Simulation summary

According to DFT-r2SCAN, tetragonal Mg4Ni3Sn8 (space group P-4m2) has an absorption of a small sphere in water (400 to 700 nm) of 13 μm²/μm³ and an absorption of a small sphere in water (700 to 1350 nm) of 3.3 μm²/μm³.